Si(110), with one H on each top Si atom, etch step (*Si)(*SiH)2Si(OH) + H2O(g) + H2O(g) → (*Si)(*SiH)Si(OH)2 + *SiH2 + H2O(g) (H2O breaking the Si-Si chain bond, with a second H2O as the proton's relay), 1.25 nm² cell / transition-state theory on rev-vdW-DF2//r²SCAN+rVV10 (remark: r2SCAN+rVV10 missed its lab check on barriers; a lower path may exist) / log10 of the rate constant of crossing the barrier in s⁻¹ (from the adsorbed state, 25 °C) -24.8 / log10 of the rate constant of crossing the barrier in s⁻¹ (from the adsorbed state, 250 °C) -9.5 / log10 of the rate constant of crossing the barrier in s⁻¹ (from the adsorbed state, 600 °C) -1.4
OH-covered a-SiO₂ with 4.1 OH sites per nm², reaction O-H* + SiH3Me → O-SiH2Me* + H2 (first ligand exchange), 1.45 nm² cell / transition-state theory on HSE06-D3(BJ)//r²SCAN+rVV10 with a ωB97M-V cluster correction (remark: r2SCAN+rVV10 missed its lab check on barriers; one patch of a glass that a learned potential made) / log10 of the rate constant of crossing the barrier in s⁻¹ (from the adsorbed state, 300 °C) -3.5 / log10 of the rate constant of crossing the barrier in s⁻¹ (from the adsorbed state, 400 °C) -1.3
hydroxylated monoclinic-phase HfO₂ (1̄11), OH site density 2.3 per nm² terminal plus 2.3 per nm² bridging, reaction O-H* + SiH2(NEt2)2 → O-SiH2(NEt2)* + HNEt2 (first ligand exchange), 1.31 nm² cell / transition-state theory on HSE06-D3(BJ)//r²SCAN+rVV10 (remark: r2SCAN+rVV10 missed its lab check on barriers; a barrierless path may exist; a higher saddle may lie on the way; a lower path may exist; the products lie above the transition state; the reference surface relaxed to a lower form) / log10 of the rate constant of crossing the barrier in s⁻¹ (from the adsorbed state, 100 °C) 10.9 / log10 of the rate constant of crossing the barrier in s⁻¹ (from the adsorbed state, 200 °C) 11.2 / log10 of the rate constant of crossing the barrier in s⁻¹ (from the adsorbed state, 300 °C) 11.4 / log10 of the rate constant of crossing the barrier in s⁻¹ (from the adsorbed state, 400 °C) 11.5
a-Al₂O₃ with 7.2 F atoms/nm², etch step *AlF + HF(g) → *AlF-F + H (on 1 O) (HF splitting its H-F bond), at a site with one Al that starts bonded to F at 1.78, O at 1.80, O at 1.88, O at 1.88 and O at 1.88 Å, 1.11 nm² cell / transition-state theory on r²SCAN+rVV10 (remark: not checked against measurements; a lower path may exist; a surface atom is also pulled from its site; one patch of a glass that a learned potential made; one site of one small amorphous model; the surface is metastable, as it has a lower form) / log10 of the rate constant of crossing the barrier in s⁻¹ (from the adsorbed state, 25 °C) 6.9 / log10 of the rate constant of crossing the barrier in s⁻¹ (from the adsorbed state, 250 °C) 9.6 / log10 of the rate constant of crossing the barrier in s⁻¹ (from the adsorbed state, 600 °C) 11.0
GaN (112̄0) surface, otherwise clean, reaction NH2* → NH* + H* (decomposition of an adsorbed fragment; the group's H moves to a surface N atom that is three or more bonds from its site, and its N atom bonds to a surface Ga atom that is two bonds from its site) at two bonded surface atoms (Ga-NH2 and N-H), 1.14 nm² cell / transition-state theory on rev-vdW-DF2//r²SCAN+rVV10 (remark: r2SCAN+rVV10 missed its lab check on barriers) / log10 of the rate constant of crossing the barrier in s⁻¹ (700 °C) 4.8 / log10 of the rate constant of crossing the barrier in s⁻¹ (900 °C) 6.1 / log10 of the rate constant of crossing the barrier in s⁻¹ (1100 °C) 7.1
monoclinic ZrO₂(1̄11) with a bridging hydroxyl coverage of 4.5 OH/nm², reaction O-H* + Zr(NMe2)4 → O-Zr(NMe2)3* + HNMe2 (first ligand exchange), 1.33 nm² cell / transition-state theory on rev-vdW-DF2//r²SCAN+rVV10 (remark: r2SCAN+rVV10 missed its lab check on barriers; a higher saddle may lie on the way; a lower path may exist) / log10 of the rate constant of crossing the barrier in s⁻¹ (from the adsorbed state, 100 °C) 9.4 / log10 of the rate constant of crossing the barrier in s⁻¹ (from the adsorbed state, 200 °C) 10.2 / log10 of the rate constant of crossing the barrier in s⁻¹ (from the adsorbed state, 300 °C) 10.7 / log10 of the rate constant of crossing the barrier in s⁻¹ (from the adsorbed state, 400 °C) 11.0
β-Si3N4(0001) with 6.0 NH2 and 6.0 NH per nm², reaction N-H* + SiH3(NSi2H6) → N-SiH3* + disilazane (first ligand exchange), 1.50 nm² cell / transition-state theory on r²SCAN+rVV10 (remark: this method missed its lab check on barriers; a higher saddle may lie on the way; a lower path may exist) / log10 of the rate constant of crossing the barrier in s⁻¹ (from the adsorbed state, 300 °C) 3.1 / log10 of the rate constant of crossing the barrier in s⁻¹ (from the adsorbed state, 400 °C) 4.3
Al(111) with a terrace H density of 0.9 per nm², etch step *AlH + *H → AlH2(g) (the Al is an adatom, and takes H from the terrace), 1.10 nm² cell / transition-state theory on r²SCAN+rVV10 (remark: not checked against measurements; the products lie above the transition state; the saddle may be that of another motion) / log10 of the rate constant of crossing the barrier in s⁻¹ (from the start of the path, 25 °C) 10.8 / log10 of the rate constant of crossing the barrier in s⁻¹ (from the start of the path, 250 °C) 12.0
hydrogen-passivated silicon (110) surface outside the reaction site, reaction Si2H6(g) → Si2H5* + H* (dissociative adsorption) at two bonded surface atoms (bare Ge and bare Ge), 1.25 nm² cell / transition-state theory on HSE06-D3(BJ)//r²SCAN+rVV10 with a ωB97M-V cluster correction (remark: r2SCAN+rVV10 missed its lab check on barriers) / log10 of the rate constant of crossing the barrier in s⁻¹ (from the adsorbed state, 800 °C) 8.4 / log10 of the rate constant of crossing the barrier in s⁻¹ (from the adsorbed state, 1000 °C) 8.9
clean, fully strained Si₀.₇₅Ge₀.₂₅(001)-2×1, lattice-matched in plane to Si (strain −1.0%), reaction Si2H6(g) → Si2H5* + H* (dissociative adsorption) at the two atoms of one dimer (bare Si and bare Si), 2.36 nm² cell / transition-state theory on r²SCAN+rVV10 (remark: this method missed its lab check on barriers; one random arrangement of the alloy) / log10 of the rate constant of crossing the barrier in s⁻¹ (from the adsorbed state, 800 °C) 10.9 / log10 of the rate constant of crossing the barrier in s⁻¹ (from the adsorbed state, 1000 °C) 11.0
hydroxylated anatase-phase TiO₂ (001), terminal OH site density 4.7 per nm², reaction OH* + EtSH → SEt* + H2O (surface group's replacement), 1.28 nm² cell / transition-state theory on r²SCAN+rVV10 (remark: not checked against measurements; the barrier may be largely the molecule's release from another site; the products lie above the transition state) / log10 of the rate constant of crossing the barrier in s⁻¹ (from the adsorbed state, 300 °C) 6.7 / log10 of the rate constant of crossing the barrier in s⁻¹ (from the adsorbed state, 400 °C) 7.6
AlN(101̄0) with NH₂ on every surface Al and H on every surface N, one per atom, reaction N-H* + N-AlMe2* → (N)2AlMe* + CH4 (later ligand exchange; following N-H* + AlMe3 → N-AlMe2* + CH4; the grafted Al is bonded to one N and one NH2 of the surface), 0.93 nm² cell / transition-state theory on rev-vdW-DF2//r²SCAN+rVV10 (remark: r2SCAN+rVV10 missed its lab check on barriers; a higher saddle may lie on the way; a lower path may exist) / log10 of the rate constant of crossing the barrier in s⁻¹ (100 °C) -5.6 / log10 of the rate constant of crossing the barrier in s⁻¹ (200 °C) -1.7 / log10 of the rate constant of crossing the barrier in s⁻¹ (300 °C) 0.9 / log10 of the rate constant of crossing the barrier in s⁻¹ (400 °C) 2.7
clean Si(001) 2×1, reaction C (second layer) + Si (top layer) → C (top layer) + Si (second layer) (direct exchange between the top two layers; the two bonded atoms swap places directly, with no adatom or vacancy to help), 2.36 nm² cell / transition-state theory on RPBE//r²SCAN+rVV10 (remark: not checked against measurements; a bare dimer is flat rather than buckled in some state; a structure isn't fully relaxed; its electronic state is in doubt) / log10 of the rate constant of crossing the barrier in s⁻¹ (from an intermediate, 400 °C) -0.6 / log10 of the rate constant of crossing the barrier in s⁻¹ (from an intermediate, 600 °C) 2.6 / log10 of the rate constant of crossing the barrier in s⁻¹ (from an intermediate, 800 °C) 4.6 / log10 of the rate constant of crossing the barrier in s⁻¹ (from an intermediate, 1000 °C) 6.0
Si(001)-(2×1) with all other surface sites capped by H, reaction SiHCl3(g) → SiHCl2* + Cl* (dissociative adsorption; SiHCl2 goes to the As atom and Cl to the Si atom) at the two atoms of one dimer (bare Si and bare As), 2.36 nm² cell / transition-state theory on HSE06-D3(BJ)//r²SCAN+rVV10 (remark: r2SCAN+rVV10 missed its lab check on barriers) / log10 of the rate constant of crossing the barrier in s⁻¹ (from the adsorbed state, 800 °C) 8.0 / log10 of the rate constant of crossing the barrier in s⁻¹ (from the adsorbed state, 1000 °C) 8.7
bare wurtzite ZnO(10-10), etch step *OH + *OH → *O + H2O(g) (H2O forming from OH and a neighbouring OH; once the site has reacted with 2 HCl), 1.34 nm² cell / transition-state theory on RPBE//r²SCAN+rVV10 (remark: not checked against measurements; the initial surface may have a lower form; the products lie above the transition state) / log10 of the rate constant of crossing the barrier in s⁻¹ (25 °C) -13.8 / log10 of the rate constant of crossing the barrier in s⁻¹ (250 °C) -2.1 / log10 of the rate constant of crossing the barrier in s⁻¹ (600 °C) 4.1
clean β-Ga₂O₃(010), ligand transfer O* + CCl4 → O-CCl3* + Cl*, which hands Cl to a top Ga atom (originally bonded to 3 O), 1.37 nm² cell / transition-state theory on r²SCAN+rVV10 (remark: not checked against measurements; its electronic state is in doubt; the path was followed in a higher electronic state; the surface is metastable, as it has a lower form) / log10 of the rate constant of crossing the barrier in s⁻¹ (from the adsorbed state, 150 °C) 7.8 / log10 of the rate constant of crossing the barrier in s⁻¹ (from the adsorbed state, 250 °C) 8.8 / log10 of the rate constant of crossing the barrier in s⁻¹ (from the adsorbed state, 350 °C) 9.4